r²SCAN gives La4SnSbTe2 in P2/m a mean distance from the Sb site to its 6 nearest neighbours of 3.241 Å.
r²SCAN gives ScAg2SbS4 in P2/m a mean distance from the Sb site to its 6 nearest neighbours of 2.726 Å.
GGA-PBEsol predicts that Na$_2$SbTe$_4$Y in No. 10 has a mean distance from the Sb site to its 6 nearest neighbours of 3.053 Å.
GGA-PBEsol gives S$_3$Sb$_2$ in No. 11 a mean distance from the Sb site to its 6 nearest neighbours of 2.788 Å.
r²SCAN+D3(BJ) gives Sb8SeS5Te6 in Pm a mean distance from the Sb site to its 6 nearest neighbours of 2.915 Å.
GGA-PBEsol gives Au$_2$Ba$_4$PSb in No. 10 a mean distance from the Sb site to its 6 nearest neighbours of 3.364 Å.
r²SCAN predicts that Sb3Se2S2 in C2/m has a mean distance from the Sb site to its 6 nearest neighbours of 2.901 Å.
r²SCAN+D3(BJ) predicts that S$_5$Sb$_8$Se in No. 12 has a mean distance from the Sb site to its 6 nearest neighbours of 2.999 Å.
r²SCAN gives Cu$_2$SbTe$_4$Y in No. 10 a mean distance from the Sb site to its 6 nearest neighbours of 3.064 Å.